Crystal & Symmetry & System & Functional & Remark & Result \\
\hline
Cr-Co compound CrCo4 & I4/m, #87 & (001) facet, 5.2 Å slab & DFT-PBEsol & doubtful & mean density of states in a window of roughly ±0.2 eV centred on EF 1.728 states/eV per atom; spin polarization near the Fermi level -59.08 %; highest spin moment of any atom 2.695 Bohr magnetons \\
Rb2TaF2Br4 & C2/m, #12 & - & HSE03+SOC & - & mean density of states in a window of roughly ±0.2 eV centred on EF 0.483 states/eV per atom \\
In-Bi compound In5Bi & R32, #155 & (10-10) facet, 9.9 Å slab & DFT (r2SCAN) & doubtful: the cells may differ in a second way, such as a distortion that only some of them made, so their differences needn't come from the stated change & mean density of states in a window of roughly ±0.2 eV centred on EF 0.344 states/eV per atom \\
CrCoPt2 & I4/mmm & (100) surface, 3.7 Å film & DFT-PBEsol & not the ground state & mean density of states in a window of roughly ±0.2 eV centred on EF 1.599 states/eV per atom; spin polarization near the Fermi level 4.75 %; highest spin moment of any atom 2.496 Bohr magnetons \\